Simulation summary

When a complex of a P-for-N substitution and interstitial N in hexagonal GaN (charge 0, spin 1/2, about Cs symmetry, nucleus: Ga with 3 N at 1.92 to 1.97 Å and 1 P at 2.18 Å, 2.18 Å from the atom with the most spin) is calculated with DD-PBE0 on HSE06 geometries (remark: the isotropic part lacks core polarization), the A_iso(⁶⁹Ga) is -58.0 MHz and the ⁶⁹Ga anisotropic hyperfine parameter b (A∥ = a + 2b) is -4.53 MHz.